Computed values

Crystal  System  Theory  Remark  Mean NN distance d_NN of Y [angstrom]  d_min(Y–NN) [angstrom]  d_max(Y–NN) [angstrom]  Y off-centering distance [angstrom]  Mean undoped-host bond length at the substitution site [angstrom]
P6₃mc phase of ZnO with 1.39% of its zinc atoms replaced by yttrium (5.9×10²⁰ cm⁻³)  periodic array of neutral dopants, at the undoped r2SCAN lattice, site symmetry 3m  r2SCAN  not checked against measurements  2.135  2.128  2.155  0.11  1.973